hydroxylated anatase TiO2(001), with 4.7 terminal OH per nm², after replacing 3.1 OH per nm² by Br, 1.28 nm² cell by r2SCAN+rVV10 → E<sub>vac</sub>(modified) − E<sub>vac</sub>(unmodified), each relative to the potential deep in the slab 0.58 eV
Si0.5Ge0.5(100), with OH on each dimer's Si and H on its Ge, on alternate sides of the row, after replacing 2.4 OH per nm² by Cl, 1.23 nm² cell by HSE06//r2SCAN+rVV10 (remark: one random arrangement of the alloy; r2SCAN+rVV10 missed its lab check on level shifts) → E<sub>vac</sub>(modified) − E<sub>vac</sub>(unmodified), each relative to the potential deep in the slab 0.70 eV
hydroxylated bixbyite In2O3(111), with 3.4 bridging OH per nm², after adsorbing 2.3 HCl per nm², 1.78 nm² cell by r2SCAN+rVV10 (remark: a rebuilt layer, which a real surface needn't reach) → E<sub>vac</sub>(modified) − E<sub>vac</sub>(unmodified), each relative to the potential deep in the slab 1.06 eV
initially bare α-quartz SiO2(0001), closed by siloxane bridges, after adsorbing 7.0 HBr per nm², 1.44 nm² cell by RPBE//r2SCAN+rVV10 (remark: a rebuilt layer, which a real surface needn't reach) → E<sub>vac</sub>(modified) − E<sub>vac</sub>(unmodified), each relative to the potential deep in the slab 0.98 eV
(-111) surface of monoclinic ZrO<sub>2</sub>, bare at first, after ligand exchange of 1.5 O per nm² at a ratio of 2 F per O, 1.33 nm² cell by HSE06//r2SCAN+rVV10 → E<sub>vac</sub>(modified) − E<sub>vac</sub>(unmodified), each relative to the potential deep in the slab 0.14 eV
(-111) surface of monoclinic HfO<sub>2</sub>, bare at first, after ligand exchange of 3.1 O per nm² at a ratio of 2 Cl per O, 1.31 nm² cell by rev-vdW-DF2//r2SCAN+rVV10 → E<sub>vac</sub>(modified) − E<sub>vac</sub>(unmodified), each relative to the potential deep in the slab 1.03 eV
(0001) surface of β-Si<sub>3</sub>N<sub>4</sub> bearing 6.0 NH<sub>2</sub> and 6.0 NH per nm², after 0.7 NH<sub>2</sub> per nm² were replaced by Cl, 1.50 nm² cell by HSE06//r2SCAN+rVV10 → E<sub>vac</sub>(modified) − E<sub>vac</sub>(unmodified), each relative to the potential deep in the slab 0.29 eV
a rearranged form of amorphous InGaZnO4 with OH, after replacing 1.7 OH per nm² by Br, 1.16 nm² cell by RPBE//r2SCAN+rVV10 (remark: one patch of a glass that a learned potential made) → E<sub>vac</sub>(modified) − E<sub>vac</sub>(unmodified), each relative to the potential deep in the slab 0.62 eV
initially clean Ge(100)-p(2×2) with buckled dimers after adsorption of 1.6 Br atoms per nm², 1.28 nm² cell by rev-vdW-DF2//r2SCAN+rVV10 (remark: r2SCAN+rVV10 missed its lab check on level shifts) → E<sub>vac</sub>(modified) − E<sub>vac</sub>(unmodified), each relative to the potential deep in the slab 0.47 eV
hydroxylated wz-ZnO(0001) with a bridging OH density of 5.6 nm⁻², after HF adsorption to 0.9 nm⁻², 1.08 nm² cell by RPBE//r2SCAN+rVV10 (remark: a rebuilt layer, which a real surface needn't reach; the polar slab has an unscreened field) → E<sub>vac</sub>(modified) − E<sub>vac</sub>(unmodified), each relative to the potential deep in the slab 0.94 eV
H-terminated Si(111) surface, one H atop each top Si atom, after Br substitution of 7.8 H nm⁻², 1.15 nm² cell by rev-vdW-DF2//r2SCAN+rVV10 (remark: r2SCAN+rVV10 missed its lab check on level shifts) → E<sub>vac</sub>(modified) − E<sub>vac</sub>(unmodified), each relative to the potential deep in the slab 0.70 eV
initially clean bixbyite Y<sub>2</sub>O<sub>3</sub>(111) after adsorption of 6.2 HF/nm², 1.94 nm² cell by RPBE//r2SCAN+rVV10 (remark: a rebuilt layer, which a real surface needn't reach) → E<sub>vac</sub>(modified) − E<sub>vac</sub>(unmodified), each relative to the potential deep in the slab -1.06 eV
4H-SiC(0001), with one H on each top Si atom, after adsorbing 24.4 O per nm², 0.98 nm² cell by r2SCAN+rVV10 (remark: a rebuilt layer, which a real surface needn't reach; on the hexagonally stacked one of this polytype's two terraces; this method missed its lab check on level shifts) → E<sub>vac</sub>(modified) − E<sub>vac</sub>(unmodified), each relative to the potential deep in the slab -0.41 eV
initially clean MgO(100) with 8.5 adsorbed HCl molecules per nm², 1.41 nm² cell by rev-vdW-DF2//r2SCAN+rVV10 (remark: a rebuilt layer, which a real surface needn't reach) → E<sub>vac</sub>(modified) − E<sub>vac</sub>(unmodified), each relative to the potential deep in the slab 2.04 eV
HF/a-Al<sub>2</sub>O<sub>3</sub> (coverage 14.4 nm⁻², clean starting surface), 1.11 nm² cell by RPBE//r2SCAN+rVV10 (remark: a rebuilt layer, which a real surface needn't reach; one patch of a glass that a learned potential made; the slab may be too thin) → E<sub>vac</sub>(modified) − E<sub>vac</sub>(unmodified), each relative to the potential deep in the slab -0.03 eV
initially bare AlN(10-10), after replacing 1.1 N per nm² by 3 F each, 0.93 nm² cell by HSE06//r2SCAN+rVV10 → E<sub>vac</sub>(modified) − E<sub>vac</sub>(unmodified), each relative to the potential deep in the slab 1.28 eV
initially clean (010) facet of α-phase MoO<sub>3</sub> with HF adsorbed to a surface density of 7.0 × 10¹⁴ molecules/cm², 1.29 nm² cell by r2SCAN+rVV10 (remark: a rebuilt layer, which a real surface needn't reach; the slab may be too thin) → E<sub>vac</sub>(modified) − E<sub>vac</sub>(unmodified), each relative to the potential deep in the slab -0.51 eV
initially bare InP(110), after adsorbing 10.9 F per nm², 1.47 nm² cell by rev-vdW-DF2//r2SCAN+rVV10 (remark: a rebuilt layer, which a real surface needn't reach; r2SCAN+rVV10 missed its lab check on level shifts) → E<sub>vac</sub>(modified) − E<sub>vac</sub>(unmodified), each relative to the potential deep in the slab 0.81 eV